{"formula": "Ti", "sg": "P6/mmm", "case": "(10-10) surface, 16.7 Å film", "xc": "RPBE", "surface energy γ [J/m^2]": 1.92, "experiment": "Ti (P63/mmc): mean surface energy 1.7 J/m²"}
{"formula": "IrCuAl₄", "sg": "I422", "xc": "MACE-MPA-0 (machine-learned potential)", "ΔHf [eV per atom]": -0.47}
{"formula": "K2TlBi3S6", "sg": "C2/m", "xc": "GGA-PBEsol", "remark": "doubtful: it relaxed to a cell whose proportions differ from the given one's by over 8%", "longitudinal sound speed in the polycrystalline material [km s⁻¹]": 3.638, "isotropic aggregate VS [km s⁻¹]": 2.057, "elastic Debye temperature θD [K]": 228.7}
{"formula": "Al2PAs", "sg": "R3m", "case": "neutral H interstitial, 28-atom cell", "xc": "r²SCAN", "total spin moment ms of the cell [μB]": 1.002, "maximum site-projected spin moment [μB]": 0.100}
{"formula": "Fe₂Co", "case": "(001) surface slab, approx. thickness: 12 Å, orientation: {110} (parent cubic basis)", "xc": "PW91", "net spin moment [Bohr magnetons per atom]": 2.33}
{"formula": "Ba5Ge3", "sg": "P4/ncc", "case": "neutral Ge interstitial, 32-atom cell, Ba-rich", "xc": "GGA-PBE", "remark": "doubtful: it includes the strain energy of another functional's geometry", "defect formation energy [eV]": 1.71}
{"formula": "Zr₂HfPbSi₂O₁₂", "sg": "C2", "xc": "SevenNet-0 (machine-learned potential)", "largest normal-mode wavenumber at the simulation cell's Brillouin-zone center [cm⁻¹]": 1013}
{"formula": "Mo₃Se₂S₄", "case": "neutral S antisite on the Se site in a sheet, 36-atom cell, μi = μi(pure element)", "xc": "PET-MAD-S 1.6+D3(BJ) (machine-learned potential)", "defect formation energy [eV]": -0.44}
{"formula": "PbGeSi₄", "sg": "P3m1", "case": "(112̄0) face, thickness t = 4.1 Å", "xc": "r²SCAN", "remark": "doubtful: it includes the strain energy of another functional's geometry", "surface energy γ [J/m^2]": 0.92}
{"formula": "WC-type NbN", "case": "(112̄0) face, thickness t = 5.9 Å", "xc": "GGA-PBEsol", "surface energy γ [J/m^2]": 3.19}
{"formula": "VFe₂Co", "sg": "P4/mmm", "case": "(110) face, thickness t = 8.1 Å", "xc": "r²SCAN", "remark": "doubtful: it includes the strain energy of another functional's geometry", "surface energy γ [J/m^2]": 2.46}
{"formula": "LiCaP", "sg": "P31m", "case": "Li-site Mg, 1-in-9 replacement", "xc": "AM05", "remark": "doubtful: it includes the strain energy of another functional's geometry", "substitution energy E_sub [eV]": 1.25}